The ligand transfer F* + AlCl(CH3)2 → CH3* + AlFCl(CH3), which hands CH3 to a top Hf atom (originally bonded to 5 F and 3 O; already with 1 CH3 in place of as many F) on fluorinated monoclinic HfO2(-111), with 18.3 F per nm² (1.31 nm² cell) was studied in HSE06-D3(BJ)//r²SCAN+rVV10 (remark: r2SCAN+rVV10 missed its lab check on barriers; a higher saddle may lie on the way; a lower path may exist; a surface atom is also pulled from its site; the barrier may be largely the molecule's release from another site; the product has a lower form; the starting surface has a lower form; the surface is metastable, as it has a lower form), where its overall barrier (largest rise from any state to a later one, desorption included) equals 2.64 eV. Within HSE06-D3(BJ)//r²SCAN+rVV10 with a CCSD(T) cluster correction, the etch step (*Si)SiF3 + H(g) → *Si• + SiHF3(g) (H• breaking the last Si-Si back bond) on Si(111), with one H on each top Si atom (1.15 nm² cell) (remark: this method missed its lab check on barriers; no saddle was found; semilocal DFT tends to lower or remove radicals' barriers) is found to have an overall barrier (largest rise from any state to a later one, desorption included) of 0.21 eV.